Simulation summary

| Crystal | Symmetry | System | Theory | Remark | Result |
|---|---|---|---|---|---|
| YRhNiB$_2$C | #119 | neutral C self-interstitial (C$_{\mathrm{i}}$), 30 atoms per supercell, pure elements as reference | HSE06 | doubtful: it includes the strain energy of another functional's geometry | formation energy E$_f$ 2.4 eV |
| ordered W$_{0.5}$Mo$_{0.5}$Si(110) | #99 | thickness t = 13.4 Å | r²SCAN | - | average nearest-neighbor distance ⟨d$_{NN}$⟩ 2.558 Å; vertical distance between the film's topmost and bottommost nuclei 11.43 Å; smallest interatomic separation 2.522 Å |
| Ti$_3$Ir | #225 | - | r²SCAN | - | near-Fermi-level density of states (DOS, window half-width ≈ 0.2 eV) 1.478 states/eV per atom; mean carrier speed at the Fermi energy 3.110 10⁵ m/s |
| W$_2$AlInO$_8$ | #15 | - | r²SCAN | - | D$_{calc}$ 7.939 g/cm^3; average nearest-neighbor distance ⟨d$_{NN}$⟩ 1.949 Å; a-axis lattice constant 13.14 Å; lattice parameter b 6.158 Å; c-axis lattice parameter 9.293 Å; conventional unit-cell parameter β 134.8 deg |
| Hf$_3$Pt$_2$PdZnIn$_2$(010) | #38 | thickness t = 12.9 Å | r²SCAN+SOC | doubtful: it includes the strain energy of another functional's geometry | surface energy γ 1.8 J/m2 |
| Mg$_2$Sn$_5$(100) | #127 | thickness t = 10.4 Å | HSE06 | doubtful | near-Fermi-level density of states (DOS, window half-width ≈ 0.2 eV) 0.391 states/eV per atom |
| chalcopyrite zinc tin diarsenide | - | substitutional Ti impurity at the Sn site (Ti$_{\mathrm{Sn}}$), 1-in-8 replacement | MACE-MPA-0 (machine-learned potential) | - | substitution energy E$_{sub}$ -0.1 eV |
| Sc$_2$Ni$_6$Si(0001) | #164 | thickness t = 21.2 Å | LDA | doubtful: it includes the strain energy of another functional's geometry | surface energy γ 2.1 J/m2 |
| Ba$_3$W$_2$O$_9$ | #166 | substitutional Sr impurity at the Ba site (Sr$_{\mathrm{Ba}}$) (site 1 of 2), 1-in-12 replacement | HSE06 | - | a-axis lattice constant 5.712 Å; c-axis lattice parameter 20.95 Å; ⟨d⟩ from the doped site to its 12 NNs 2.783 Å; ΔV$_{atom}$/V$_{atom}$ -0.637 % |
| Cs3CuF6 | P-1 | - | PBEsol | - | a-axis lattice constant 6.438 Å; lattice parameter b 6.456 Å; c-axis lattice parameter 6.627 Å |
| CoNi2Si3 | P21/m | - | r²SCAN | - | heat of formation -0.4 eV atom⁻¹ |
| Sc2PBi | R-3m | - | PBEsol | - | bulk modulus K 82 GPa |
| RbKCdO2 | I4mm | - | PBEsol | - | harmonic average of the effective mass of holes over crystal directions 1.988 m₀; G$_{VRH}$ 12.91 GPa; Young's modulus (Voigt–Reuss–Hill average) 33.83 GPa; second-order elastic constant C$_{11}$ 39.12 GPa; second-order elastic constant C$_{12}$ 16.30 GPa |
| Cs2MgPb | Cmcm | neutral Pb vacancy, 32-atom cell, from the pure elements | vdW-DF-cx | doubtful: it includes the strain energy of another functional's geometry | formation energy E$_f$ 1.6 eV |
| Co$_2$NiCu$_5$ | #25 | neutral vacant Ni site (Va$_{\mathrm{Ni}}$), 32 atoms per supercell, pure elements as reference | r²SCAN | - | formation energy E$_f$ 1.1 eV |
| ordered Ba$_{0.5}$Sr$_{1.5}$Zn(110) | #99 | thickness t = 11.1 Å | r²SCAN | - | average nearest-neighbor distance ⟨d$_{NN}$⟩ 3.252 Å; vertical distance between the film's topmost and bottommost nuclei 8.933 Å; smallest interatomic separation 3.192 Å |
| Cs2LiTlCl6 | Fm-3m | Na substituting for Li, 1 in 4 | SCAN | - | computed largest gap near E$_F$ 3.714 eV; computed HOMO-LUMO energy gap ΔE$_{HL}$ 1.992 eV |
| Ga3BNP3 | Amm2 | neutral B-on-P antisite (next to 2 B), 32-atom cell | PBEsol | - | computed HOMO-LUMO energy gap ΔE$_{HL}$ 0.000 eV |
| Fe6GaAl | P4/mmm | - | HSE06 | doubtful: it relaxed to a cell whose proportions differ from the given one's by over 8% | second-order elastic constant C$_{13}$ 117.8 GPa; second-order elastic constant C$_{33}$ 160.9 GPa; second-order elastic constant C$_{44}$ 120.8 GPa; maximum spin magnetic moment on a single atom 3.120 μB; polycrystalline Poisson's ratio ν (Hill average) 0.298 |
| Ta$_3$Nb$_2$Te$_4$ | #8 | - | MS1 | - | near-Fermi-level density of states (DOS, window half-width ≈ 0.4 eV) 0.573 states/eV per atom |
| metallic lithium (Li) | - | slab cut parallel to the (0001) plane, thickness ~15 Å, Ag replacing the outermost Li atoms | PBEsol | - | WF 4.1 eV |
| TaV2W3 | P4/mmm | - | r²SCAN | - | near-Fermi-level density of states (DOS, window half-width ≈ 0.4 eV) 0.806 states/eV per atom |
| Zr4AsN2S | P-6m2 | (11-20) surface, 5.1 Å film | LDA | doubtful: it includes the strain energy of another functional's geometry | surface energy γ 2.0 J/m2 |
| Mg$_2$Zn$_3$S$_2$Te$_3$ | #160 | - | r²SCAN-L | doubtful: it includes the strain energy of another functional's geometry | heat of formation -0.8 eV atom⁻¹ |